Simulation summary

crystal	symmetry	theory	result
RhRbTeO$_{6}$	P312	r2SCAN meta-GGA	max. atomic-sphere spin moment m$_{s}$ 0.87 μ_B
GaKRb$_{2}$As$_{2}$	Ibam	r2SCAN with spin–orbit coupling	spin splitting of the valence band 0.00 meV; k-linear spin-splitting coefficient of the valence band 0.00 eV Å; conduction-band spin splitting 0.00 meV; spin-splitting strength α in the conduction band 0.00 eV Å
Zn$_{4}$Au$_{3}$Ag$_{2}$	C2/m	r2SCAN meta-GGA	mean Ag Bader volume 16.6 Å^3; mean Au Bader volume 20.4 Å^3; mean Zn Bader volume 12.1 Å^3
Cs3TlU2Te6	C2/m	r2SCAN+rVV10	mean Cs Bader volume 40.8 Å^3; mean Tl Bader volume 32.1 Å^3; mean U Bader volume 23.6 Å^3; mean Te Bader volume 48.7 Å^3
FeHf$_{2}$Sb	P2$_{1}$/m	r2SCAN meta-GGA	theoretical band gap E$_{g}$ 0.00 eV
C$_{12}$H$_{8}$Br$_{2}$S	Pc	r2SCAN+rVV10 shifted to the HSE06 gap	long-wavelength refractive index 2.00; ε$_{inf}$ 3.99; real part of the complex refractive index at 589 nm 2.15; optical anisotropy Δn in the long-wavelength limit 0.606; optical birefringence at 589 nm 0.812; Abbe no. 6.7
Pd$_{2}$Y$_{3}$	R$\bar{3}$	r2SCAN meta-GGA	reflectance at a wavelength of 450 nm 46 %; reflectance at a wavelength of 550 nm 55 %; reflectance at a wavelength of 633 nm 57 %; reflectance at a wavelength of 650 nm 57 %
NaI$_{2}$	C2/c	r2SCAN+rVV10	reflectance at a wavelength of 450 nm 34 %; reflectance at a wavelength of 550 nm 35 %; reflectance at a wavelength of 633 nm 35 %; reflectance at a wavelength of 650 nm 35 %
PtFe$_{4}$Ta	F$\bar{4}$3m	r2SCAN meta-GGA	imaginary part of the dielectric constant due to interband transitions at 3 eV 13; imaginary part of the dielectric constant due to interband transitions at 5 eV 11
C$_{9}$H$_{7}$NO$_{4}$Zn	C2/c	r2SCAN+rVV10	average QTAIM charge of N -1.33 e; average QTAIM charge of H 0.06 e; average QTAIM charge of Zn 1.39 e; average QTAIM charge of C 0.50 e; average QTAIM charge of O -1.26 e
SnTi$_{4}$C$_{2}$P	P$\bar{6}$m2	r2SCAN meta-GGA	band center ε_2p − E$_{F}$ of occupied C states -3.39 eV; electron occupation of the 3p subshell per phosphorus atom 3.8; band center ε_3p − E$_{F}$ of occupied P states -3.32 eV
BaBi2Mo4O16	C2/c	r2SCAN shifted to the HSE06 gap	n$_{b}$(589 nm) 2.27; refractive index at 589 nm at 24° to the c axis 2.28; refractive index at 589 nm in a direction 26° from the a axis 2.32